First-principles data

Crystal  Space group  Case  Functional  Result
CuGaSSe  I212121  Zn substituting for Ga, 1 in 8  GGA-PBE  lattice constant a 5.491 Å; lattice constant b 5.534 Å; lattice constant c 11.06 Å; mean distance from the doped site to its 4 nearest neighbours 2.410 Å; change in volume per atom -0.263 %
silver(II) oxide (AgO)  P4_2/mmc, No. 131  B_{O}, biaxial ε_∥ = -0.8% on (001), 12.5% B  GGA-PBEsol  lattice constant a 3.201 Å; lattice constant c 5.522 Å; mean distance from the doped site to its 4 nearest neighbours 2.085 Å; change in volume per atom -0.029 %